compound & symmetry & system & theory & remark & result \\
\hline
SnCdGe$_{2}$N$_{4}$ & Cm & on the lattice of SnZnGe2N4 & r2SCAN & - & mean distance to the nearest neighbour 1.931 Å; mean distance from the Cd site to its 3 nearest neighbours 2.352 Å \\
Ca$_{2}$HfSnO$_{6}$ & P4/mmm & on the lattice of Sr2HfSnO6 & PBEsol & - & mean distance to the nearest neighbour 2.200 Å; mean distance from the Ca site to its 12 nearest neighbours 2.885 Å \\
TiSiO$_{4}$ (titanium orthosilicate) & Cmmm & +1.5% biaxial strain in the (001) plane, other dimensions held & PBEsol & - & mean distance to the nearest neighbour 1.842 Å; shortest distance from O to its first shell of neighbours 1.814 Å; longest distance from O to its first shell of neighbours 2.033 Å \\
fluorite-type cobalt disilicide & - & +1% biaxial strain in the (001) plane, other dimensions held & PBEsol & - & mean distance to the nearest neighbour 2.322 Å; shortest distance from Co to its first shell of neighbours 2.322 Å; longest distance from Co to its first shell of neighbours 2.322 Å \\
ScInBN$_{3}$ & P-3m1 & - & r2SCAN & doubtful & mean distance to the nearest neighbour 1.741 Å \\
ordered Hf$_{0.5}$Zr$_{0.5}$GeO$_{4}$ & P2 & +1% biaxial strain in the (100) plane, other dimensions held & r2SCAN & - & mean distance to the nearest neighbour 1.922 Å; shortest distance from Hf to its first shell of neighbours 2.046 Å; longest distance from Hf to its first shell of neighbours 2.083 Å \\
Sc$_{4}$InAl$_{2}$N$_{7}$ & R3m & +1.5% uniaxial strain along [1-100], other dimensions held & PBE & - & mean distance to the nearest neighbour 2.200 Å; shortest distance from N to its first shell of neighbours 2.139 Å; longest distance from N to its first shell of neighbours 2.313 Å \\
SnReS$_{4}$ & P-6m2 & +3% uniaxial strain along [1-100], other dimensions held & PBE+D3(BJ) & - & mean distance to the nearest neighbour 2.505 Å; shortest distance from Sn to its first shell of neighbours 2.577 Å; longest distance from Sn to its first shell of neighbours 2.593 Å \\
Fe2CoPd & R-3m & on the lattice of Fe2CoNi & PBEsol & - & mean distance to the nearest neighbour 2.408 Å; mean distance from the Pd site to its 12 nearest neighbours 2.524 Å \\
ordered In$_{0.625}$Ga$_{0.375}$Te & C2 & +1.5% shear strain between [100] and [010] & r2SCAN & - & mean distance to the nearest neighbour 2.773 Å; shortest distance from Te to its first shell of neighbours 2.645 Å; longest distance from Te to its first shell of neighbours 3.248 Å \\
WTiO$_{4}$ & Cmmm & -3% uniaxial strain along [100], other dimensions held & PBE & - & mean distance to the nearest neighbour 1.964 Å; shortest distance from Ti to its first shell of neighbours 1.945 Å; longest distance from Ti to its first shell of neighbours 2.020 Å \\
Ba$_{3}$ZrTi$_{2}$O$_{9}$ & P4/mmm & +1.5% shear strain between [100] and [001] & PBEsol & - & mean distance to the nearest neighbour 2.152 Å; shortest distance from Ti to its first shell of neighbours 1.936 Å; longest distance from Ti to its first shell of neighbours 2.029 Å \\
ordered Si$_{0.5}$Ge$_{0.5}$ & Cm & +4.5% shear strain between [010] and [001] & PBE & - & mean distance to the nearest neighbour 2.399 Å; shortest distance from Si to its first shell of neighbours 2.364 Å; longest distance from Si to its first shell of neighbours 2.448 Å \\
Y$_{2}$OTe$_{2}$ & P-6m2 & +2% uniaxial strain along [0001], other dimensions held & r2SCAN & - & mean distance to the nearest neighbour 2.744 Å; shortest distance from Te to its first shell of neighbours 3.032 Å; longest distance from Te to its first shell of neighbours 3.144 Å \\
Al2AsSb & R3m & +1.6% biaxial strain in the (0001) plane, other dimensions held & PBE & - & mean distance to the nearest neighbour 2.564 Å; shortest distance from Al to its first shell of neighbours 2.501 Å; longest distance from Al to its first shell of neighbours 2.705 Å \\
ScIr$_{2}$ & Fd-3m & on the lattice of ScNi2 & PBE & - & mean distance to the nearest neighbour 2.584 Å; mean distance from the Ir site to its 6 nearest neighbours 2.443 Å \\